Calculated properties

DD-PBE0 on HSE06 geometries gives Nb in an interstitial position (Nb_{i}) in diamond cubic Si (charge +2, spin 3/2, about Td symmetry, nucleus: Si with 4 Si at 2.34 to 2.36 Å, 4.83 Å from the atom with the most spin, mean of 4 alike) (remark: sensitive to the k-mesh; rough, as it's sensitive to the k-mesh; the isotropic part lacks core polarization) an isotropic ²⁹Si hyperfine coupling a of -7.27 MHz and an axial ²⁹Si hyperfine coupling b (A∥ = a + 2b) of -1.42 MHz. HSE06 gives the O-B pair (O_{C}–B_{Si}) in 4H-SiC (space group P63mc) (4H polytype, charge 0, spin 1/2, on the hexagonal site of C and the quasi-cubic site of Si, about Cs symmetry, nucleus: Si with 1 O at 1.85 Å and 3 C at 1.85 to 1.86 Å, 3.6 Å from the atom with the most spin, mean of 2 alike) (remark: rough, as it's sensitive to the k-mesh; the isotropic part lacks core polarization) an isotropic ²⁹Si hyperfine coupling a of -17.7 MHz and an axial ²⁹Si hyperfine coupling b (A∥ = a + 2b) of -3.80 MHz.